DFT results

formula, space group, system, method, remark, result
the reaction CH2CCH2* + O* → CH2CCH* + OH* on Ir(111), -, -, rev-vdW-DF2, this method missed its lab check, reaction barrier referenced to the separately adsorbed reactants 1.39 eV
Mo substituting for Ni at the (110) twin boundary in MnP-type NiSi, -, 2.94 solute atoms per nm², PBEsol + Landauer transport, the same calculation in r2SCAN missed its lab check on pure metals' clean boundaries; may not be converged, "ΔγGB (specific resistance change from the clean GB) 0.75 fΩ m²; AR 1.90 fΩ m²; ⟨R⟩, average electron reflection probability 53.9 %; Landauer conductance per unit cross-sectional area 0.2839 ×10¹⁵ S/m²"
α-Al2O3, R-3c, "C_Al–F_O, ground-state structure at each charge state q", DFT-r2SCAN, the supercell may bias an open shell's anisotropy; not checked against measurements, "biaxial strain coefficient of the formation energy ((001) plane, tensile strain positive) in charge state +1, Fermi energy at the valence-band maximum 223 meV/%; lowest slope of formation energy vs. tensile strain among defect orientations, uniaxial stress along [100], charge +1, Fermi level at the valence band maximum 70 meV/%; upper limit over orientations of the formation energy vs. tensile strain slope, uniaxial stress along [100], charge +1, Fermi energy at the valence band edge 92 meV/%"
β-Si3N4, P63/m, "Sb on N's site, charge -3, spin 1/2, on the N site with 3 Si at a mean 1.74 Å, about C1 symmetry, nucleus: Si with 2 N at 1.78 to 1.79 Å, 1 Sb at 2.39 Å and 1 Si at 2.40 Å, 2.39 Å from the atom with the most spin", DFT-HSE06, this charge is never the stable one; the isotropic part lacks core polarization, isotropic part of the ²⁹Si hyperfine tensor -109 MHz; A_dip(²⁹Si) (A∥ = A_iso + 2A_dip) -7.37 MHz
Nb, Im-3m, Cd_Nb center, DFT-PBEsol, this method makes the host too soft in shear; this method missed its lab check, "strain derivative of the formation energy under tensile biaxial strain in the (110) plane -9 meV/%; ∂E_form/∂ε for [100] uniaxial loading with free lateral relaxation, tensile strain positive -6 meV/%"
diamond cubic Si, Fd-3m, "C on Si's site next to interstitial H, charge -1, C3v symmetry, local vibrational mode: the highest of 4, mainly a stretch of C-H", RPBE at r2SCAN's lattice, "rough, as the stretch pulls hard on its neighbours", "harmonic mode frequency ω (64-site supercell, Brillouin zone sampled at one point) 2270 cm^-1"
diamond-cubic Ge, -, "O_Ge center, relaxed off-site O, interstitial–vacancy-like configuration, defect charge -2, excluding scattering by free electrons and holes", PBEsol (partly with r2SCAN force constants) + T-matrix and Boltzmann transport, "the same calculation in r2SCAN missed its lab check on dopants that give free carriers; rough, as its electronic state depends on the k-points; the host's gap nearly or wholly closes in this functional; rough, as it relaxed to another structure than r2SCAN's; that move may be an artifact of one k-point; rough, as its distortion may be an artifact of one k-point", number density of defects degrading the 300 K lattice thermal conductivity by 10% 2.3e+18 cm^-3; number density of defects degrading the 300 K lattice thermal conductivity by 50% 4e+19 cm^-3
gas-phase negative ion formation via e⁻ + MoSF3 → MoSF2⁻ + F, -, -, PBE0-D3(BJ)//ωB97X-D3(BJ), not checked against measurements, thermodynamic threshold (T = 0 K) 2.38 eV
RuAl, Pm-3m, "interstitial Cl, most stable site, Cl next to 2 Al and 4 Ru", DFT-r2SCAN, "rough, from a coarse k-mesh", Ω_rel 20.8 Å3
gas-phase reaction HfCpCl3 + B(OH)(OSiH3)2 → Hf(OB(OSiH3)2)CpCl2 + HCl, -, second reactant: a molecular model of boron's hydroxyl; surface modeled: silica, PW6B95-D3(BJ)//ωB97X-D3(BJ), not checked against measurements, activation enthalpy at 298 K relative to the separated reactants on the singlet surface 23.0 kJ/mol
"gaseous Zr(C12H20N)(C7H7) (C12H20N has SMILES CC(C)(C)c1ccc(C(C)(C)C)[n-]1, C7H7 has SMILES C1=CC=C[CH-]C=C1)", -, "from the crystal with space group P21/c, 4 formula units per primitive cell", r2SCAN on an unrelaxed geometry taken from a crystal, -, energy of the S = 1 state relative to the S = 0 state 190 kJ/mol
amorphous Ga2O3, -, "Ga atom (neighbours O at 1.88, 1.94, 2.08 and 2.31 Å; nearest metal Ga at 2.99 Å; 1.89 Å from the defect) with the most spin in its sphere at an O vacancy (charge +1; the missing O was bonded to 3 Ga; nearest metals Ga at 1.9 Å, Ga at 2.3 Å, Ga at 2.9 Å, Ga at 3.2 Å and Ga at 3.5 Å)", HSE06 on r2SCAN geometries, a learned potential made the glass; this form is never the stable one in HSE06, spin-up minus spin-down s-electron count in the atomic PAW sphere 0.214 electrons; l = 1 projected spin population in the atom's PAW augmentation sphere 0.127 electrons; atomic d spin population ρd within the PAW radius 0.003 electrons
B in place of one Ta atom 0.8 Å below the Si-terminated TaSi2(10-12) surface, -, B relaxes off the site, r2SCAN+rVV10 on rescaled rev-vdW-DF2 geometries, "the same calculation in rev-vdW-DF2 missed its lab check on pure metals; a host atom moved far off its site; metastable, as the impurity lies lower away from the site; reference state: metastable, as the impurity lies lower away from the site", segregation energy relative to the equivalent site 4.2 Å below the surface (negative if this site is favored) -1.67 eV
4H-SiC, P63mc, "Al on Si's site next to interstitial H, 4H polytype, charge 0, Cs symmetry, local vibrational mode: the 2nd highest of 4, a bend or wag of H across its bond to C", DFT-r2SCAN, -, change in harmonic wavenumber upon deuteration at the defect's H site -317.9 cm^-1; harmonic H/D frequency ratio with the defect's H replaced by D 1.317; change in harmonic vibrational frequency when carbon-13 replaces one carbon-12 atom 1.10 Å from the defect's hydrogen -4.3 cm^-1
a-GeS2, -, "one H2 molecule, one amorphous cell, at the diffusion path's bottleneck, nearest atom 2.71 Å from its center in the gas-free matrix, minimum penetrant–matrix distance H–S 2.71 Å", PBE0-D3(BJ) on r2SCAN+rVV10 geometries, not checked against measurements; a learned potential made the glass, "gas permeation barrier, taken as the maximum insertion energy along the easiest path through the glass with respect to the free gas 0.04 eV; energy barrier for diffusion along the easiest path through the glass (highest point minus lowest-energy site) 0.17 eV"
α-cristobalite SiO2(101) with 4.9 single silanols per nm², -, "band of the O-H stretch of weakly hydrogen-bonded OH bonded to Si (2 modes per cell) at the reacting site after the step O-H* + Si(nPr)Cl3 → O-SiCl3* + C3H8, 1.6 nm² cell", r2SCAN+rVV10, such values missed their lab check in r2SCAN+rVV10; the product may have lower forms, ω_harm (lowest mode of the band) 3751 cm^-1; harmonic wavenumber of the highest mode in the band 3763 cm^-1
TiNiAs, Pnma, "r2SCAN structure, axes b < a < c", LAK + Boltzmann transport with a constant mean free path, the same calculation in r2SCAN missed its lab check, Hall carrier density at 295 K from the absolute value of the average Hall coefficient 3.91 ×10²² cm⁻³; ratio of Hall mobility to mean free path (in nm) at 295 K 0.754 cm² V⁻¹ s⁻¹
a-InGaZnO4 with OH coverage of 6.9 nm⁻², -, "C atom (in CO; bonded to O, and to O and In of the surface) of reacted CO (turned into CHO2 (with OH from the slab, on In and Zn)), adsorption density 0.86 nm⁻²", r2SCAN ΔSCF on r2SCAN+rVV10 geometries, "not checked against measurements; one small patch, and a learned potential made the glass; the surface is metastable, as it has a lower form; other products may be lower; less sure, as electrons probably drifted into a level that the hole pulls down", C 1s binding energy shift relative to C bonded to O in gas-phase CO -3.54 eV; screening contribution to the C 1s binding energy shift with respect to C bound to O in gaseous CO -4.26 eV
amorphous indium gallium zinc oxide with an atomic ratio of In:Ga:Zn = 2:2:1, -, "14 Zn atoms, quenched, defect-free, sample ID 3", DFT-r2SCAN, not checked against measurements; a learned potential made the glass, std dev of initial-state ΔBE(Zn 1s) over atomic sites 0.27 eV; minimum minus mean Zn 1s binding energy in the initial-state approximation -0.46 eV; max. initial-state Zn 1s BE shift (vs. the mean of these Zn atoms) 0.63 eV
anatase TiO2, I41/amd, "Cu on Ti's site, charge -2, spin 1/2, about C2v symmetry, nucleus: Ti with 6 O at 1.83 to 2.02 Å, 2.99 Å from the atom with the most spin, mean of 4 alike", DD-PBE0 on HSE06 geometries, hardly checked against measurements for such a metal, ⁴⁷Ti isotropic hyperfine coupling constant 0.38 MHz; anisotropic HFCC b(⁴⁷Ti) in A∥ = A_iso + 2b -0.14 MHz
"La–Gd co-doped polar o-phase HfO2 (Pca2_1) with La on 6.25% and Gd on 6.25% of cation sites, compensated by vacancies on 3.12% of O sites", -, "zero external stress, one special quasi-random Hf28La2Gd2O62 cell, domain-wall-free switching with interchange of the spacer and polar layers", DFT-r2SCAN, the same calculation in r2SCAN+rVV10 missed its lab check; includes an atom's hop to another site; real films switch at far lower fields, "Ec (intrinsic, max. path slope, forward) 13.6 MV/cm; intrinsic coercive field from the maximum slope of the switching path, backward 8.6 MV/cm"
"substrate-free Hf0.5Zr0.5O2 film 6 cation layers thick, cut parallel to the (100) plane of the non-polar Pbcn crystal", -, "layered order with alternate Hf and Zr planes, 4.9 × 5.7 × 5.2 Å reference cell for indices, +1.5% biaxial lattice strain, no surface passivation", LDA on r2SCAN+rVV10 geometries, not checked against measurements, "surface energy σ (mean of both faces, relative to the equally strained crystal) 1.9 J/m^2; total energy referenced to the zero-strain bulk monoclinic phase (space group P21/c) 822.2 meV per cation; energy of the corresponding bulk at the same strain with respect to unstrained monoclinic (P21/c) bulk 212.4 meV per cation; magnitude of the vacuum-level offset between the two faces 0.00 eV"
a free-standing (100) film of 6 cation layers cut from polar orthorhombic (Pca21) HfO2, -, "polar axis c, with 3 H2O taken up on each face per 25 Å² cell", r2SCAN+rVV10, not checked against measurements, E_rel w.r.t. monoclinic P21/c bulk and H2O(g) at 0 K -105.1 meV per cation; energy of the parent bulk crystal relative to the bulk monoclinic (P21/c) phase 44.8 meV per cation
gaseous AlH(OH2)⁻, -, "doublet, in loosely held pieces, anion of: aquahydridoaluminium", ωB97X-D3(BJ), -, stockholder (Hirshfeld) charge on Al -0.58 e; Hirshfeld spin population ρ_spin(Al) 0.87
near-interface V_O in a Hf0.5Zr0.5O2/SiO2/Si(001) heterostructure, -, "3.7 Å into the amorphous Hf0.5Zr0.5O2 from interface 3, the second interface of SiO2 with Hf0.5Zr0.5O2, at a site bonded to 2 Hf + 1 Zr", DFT-HSE06, one site in one model; a metastable level; not converged with the cell's size; a lower structure may be missing; this method missed its lab check, "ε(+2/+1) − E_VBM, Si 0.70 eV; trap level depth Ec − Et for the +2/+1 transition, relative to Ec of silicon 0.42 eV; +2/+1 CTL referenced to the VBM of amorphous Hf0.5Zr0.5O2 3.94 eV; E_CBM(a-Hf0.5Zr0.5O2) − ε(+2/+1) 1.37 eV; +2/+1 CTL referenced to the VBM of amorphous SiO2 4.56 eV; E_CBM(a-SiO2) − ε(+2/+1) 2.91 eV"
"SrTiO3 in the perovskite structure with 1 La and 1 N substituting for Sr and O, respectively, per 4 f.u.", -, "most stable configuration found, fully relaxed, P1 symmetry, pseudocubic a ≤ b ≤ c", DFT-PBEsol, not checked against measurements, a 3.869 Å; length of lattice vector b 3.876 Å; unit-cell edge length c 3.950 Å; formula-unit volume 59.24 Å3; mean octahedron–anion–octahedron bond angle 166.3 °; maximum lattice angle deviation from 90° 0.2 °
BHI2* dissociation to BHI* + I* at the (321) surface of molybdenum, -, -, rev-vdW-DF2, "this method missed its lab check; no saddle, as the path falls straight to the products; further bonds break past the saddle", Ea along the proposed path (from the adsorbed reactant) 0.01 eV; E_max(proposed path) − E(gas-phase reactant) -1.39 eV
W, Im-3m, "in shear on (110) along [001], other stresses relaxed", DFT-PBEsol, -, τ_true(γ = 1.4%) 2.06 GPa; τ_true(γ = 3.5%) 5.15 GPa; τ_true(γ = 7%) 10.2 GPa; τ_true(γ = 10.5%) 14.9 GPa; τ_true(γ = 14%) 18.9 GPa; τ_true(γ = 17.5%) 22.1 GPa
an isolated pair of neutral Os and Pt atoms, -, "lowest electronic state found, spin-unrestricted", scalar-relativistic CCSD(T), unlike r2SCAN's, net number of unpaired spins at a separation of 1 Å 2; net number of unpaired spins at a separation of 1.2 Å 0.00
transition state for diffusion of O into the Al-terminated γ-TiAl(110) surface, -, "indices of the four-atom cell, the most weakly bound atom of an adsorbed layer of 4.4 O atoms/nm² (3 per cell), with the others left on the surface, between its most stable site up to 2.15 Å deep and that 2.15 to 5 Å deep", rev-vdW-DF2, -, lower of the two O vibrational frequencies perpendicular to the path (host atoms fixed) 348 cm^-1; larger of the two oxygen normal-mode frequencies transverse to the reaction path with the host immobilized 652 cm^-1
zinc blende GaAs, -, "O_As center, ground-state structure at each charge state q", DFT-r2SCAN, -, "P_min (q = +1, EF at VBM), lowest principal value of the elastic dipole tensor Pij (P > 0 for expansion) -9.5 eV; elastic dipole P_mid (intermediate eigenvalue, positive for outward expansion of the crystal), charge +1, EF = VBM -9.5 eV; P_max(q = +1, EF = E_VBM), largest eigenvalue of the elastic dipole tensor (positive = expansion) 1.0 eV"
MoPt2-type Ni2V, -, -, DFT-r2SCAN, not checked against measurements, "total Fermi surface area, summed over both spins 44.8 Å⁻²; mean Fermi velocity vF 4.12 ×10⁵ m/s; DOS at EF 0.820 states/(eV atom)"